First-principles data

O vacancy near the SiO2/Si0.75Ge0.25(110) interface, Si0.75Ge0.25 coherently strained to Si, d = 2.6 Å from interface 2 into a-SiO2, local coordination 2 × Si; HSE06 (remark: one site in one model; the carrier is trapped on other atoms nearby; its rebonding leaves an atom further out short of a bond); shortest Si-Si distance across the vacancy in charge state +1 4.95 Å; highest Hirshfeld atomic spin density, on Si, q = +1 0.53 μB